A neutral tin vacancy in a sheet of MgSnAt4 (36-atom cell) was studied in HSE06, where its calculated largest gap near EF equals 2.324 eV.

AgIBr2 (No. 12) was studied in HSE06, where its volume equals 34.0 A^3/atom.

Within r2SCAN, the PdTeSe(010) surface (No. 11) (5.9 Å film) is found to have a work function of 5.19 eV.

the BPSe4(100) surface (No. 82) (5.6 Å film) was studied in PET-OMat-S (machine-learned potential), where its surface formation energy equals 0.19 J/m2.

Within PBEsol, the Rb3AuI2(100) surface (No. 139) (5.1 Å film) is found to have a VBM depth below vacuum of 5.13 eV.

Within DSH, As substituting for S (site 1 of 3) in Hf2S3Se (P3m1) (1 in 12) (remark: doubtful) is found to have a calculated largest gap near EF of 0.655 eV, a net spin magnetic moment per cell of 0.500 Bohr magnetons and a maximum site-projected spin moment of 0.161 Bohr magnetons.

Within PBEsol, La2PdCu (Amm2) is found to have a volume of 24.3 A^3/atom.

Within r2SCAN, a silicon dopant on a phosphorus site in InAl4PAs4 (No. 8) (1 in 5) is found to have a substitution energy of 2.52 eV.